Computed values

| formula | symmetry | system | method | DOS near E_F (about ±0.4 eV) [states/eV per atom] |
|---|---|---|---|---|
| Sr4Au6AlGa | Fmm2, No. 42 | - | r2SCAN+SOC | 0.504 |
| CaRuGa2 | R-3m, No. 166 | neutral vacancy on the Ru sublattice, 32-atom cell | r2SCAN | 0.456 |
| Mo2RhNi | Pmmm, No. 47 | neutral vacancy on the Ni sublattice, 32-atom cell | r2SCAN | 0.735 |
| TiSn2TaS8 | P2/m | - | HSEsol | 0.157 |
| In6Se7S | R3m | far pair | BEEF-vdW | 0.183 |
| MgLa2Al7 | P-4m2 | Ga substituting for Al (site 1 of 5), 1 in 28 | r2SCAN+SOC | 0.439 |
| Au8Cu4Bi | C2/m, No. 12 | - | HSE06 | 0.285 |
| TaAu4 | I4/mmm | - | r2SCAN | 0.426 |